Simulation summary

Ge1 Hf1 O8 Sn2 (Cmm2) | DFT-PBEsol (remark: without LO-TO splitting) | ω_max(Γ) 770 1/cm